Calculated properties

When fcc Ca (space group Fm-3m) (no spin) is calculated with DFT-r2SCAN, the E$_{form}$ is 0.0 eV atom⁻¹.
We ran DFT-r2SCAN on SnNb16V15O80 (space group Cm) and found that its E$_{form}$ is -2.7 eV atom⁻¹.
When Ga$_5$ZnIr$_6$ (space group Immm) is calculated with DFT-r2SCAN, the E$_{form}$ is -0.5 eV atom⁻¹.
We ran DFT-r2SCAN on Cu$_4$Pd$_3$Mn (space group Pmm2) and found that its E$_{form}$ is -0.2 eV atom⁻¹.
We ran DFT-r2SCAN on CdLuCsTe$_3$ (space group Cmcm) and found that its E$_{form}$ is -1.2 eV atom⁻¹.
When MoK$_2$F$_5$ (space group P2$_1$2$_1$2$_1$) is calculated with r2SCAN+U, the E$_{form}$ is -3.0 eV atom⁻¹.
We ran DFT-r2SCAN on Tb$_5$Sb$_4$Te (space group Immm) and found that its E$_{form}$ is -1.5 eV atom⁻¹.
We ran DFT-r2SCAN on Hf$_8$PtMg$_{15}$O$_{32}$ (space group P1) and found that its E$_{form}$ is -3.1 eV atom⁻¹.
When Tb2FeSi2 (space group C2/m) is calculated with r2SCAN+rVV10, the E$_{form}$ is -0.7 eV atom⁻¹.
When Ga$_3$Co$_2$Sc (space group P6/mmm) is calculated with DFT-PBEsol, the E$_{form}$ is -0.5 eV atom⁻¹.
When Al$_9$NiCa (space group P6$_3$/mmc) is calculated with DFT-r2SCAN, the E$_{form}$ is -0.2 eV atom⁻¹.
When V$_5$B$_6$ (space group Cmmm) is calculated with DFT-r2SCAN, the E$_{form}$ is -0.9 eV atom⁻¹.
When Sb$_8$Se$_3$ (space group R-3m) is calculated with DFT-r2SCAN, the E$_{form}$ is -0.1 eV atom⁻¹.
We ran r2SCAN+rVV10 on Y8CN3 (space group R-3m) and found that its E$_{form}$ is -1.1 eV atom⁻¹.
Measurements on TiZnO3 (R-3) find a formation enthalpy of -309.1 kcal/mol (298 K). We ran DFT-HSE06 on LN-type TiZnO$_3$ and found that its E$_{form}$ is -2.5 eV atom⁻¹.
When CdCsP (space group P4/nmm) is calculated with DFT-r2SCAN, the E$_{form}$ is -0.5 eV atom⁻¹.
When Co$_2$LaSr$_3$O$_8$ (space group Amm2) is calculated with r2SCAN+U, the E$_{form}$ is -2.5 eV atom⁻¹.
When SnHg$_3$Mg$_8$S$_{12}$ (space group P1) is calculated with r2SCANh, the E$_{form}$ is -1.2 eV atom⁻¹.
We ran r2SCAN+rVV10 on PbSnO2 (space group Pmmn) and found that its E$_{form}$ is -1.1 eV atom⁻¹.
We ran r2SCAN+rVV10 on Co$_2$CrTi$_3$ (space group Cmmm) and found that its E$_{form}$ is -0.2 eV atom⁻¹.
When NiTaP (space group Pnma) is calculated with DFT-r2SCAN, the E$_{form}$ is -0.8 eV atom⁻¹.
We ran r2SCAN+rVV10 on Sn$_4$Sb$_2$P (space group R-3m) and found that its E$_{form}$ is 0.0 eV atom⁻¹.
We ran DFT-PBEsol on CuPdMg$_3$ (space group Cmcm) and found that its E$_{form}$ is -0.3 eV atom⁻¹.
In experiments on HfB2 (P6/mmm), the formation enthalpy is -329 kJ/mol, or -1.14 eV/atom (298 K). We ran DFT-r2SCAN on AlB2-type HfB$_2$ (space group P6/mmm) (no spin) and found that its E$_{form}$ is -1.1 eV atom⁻¹.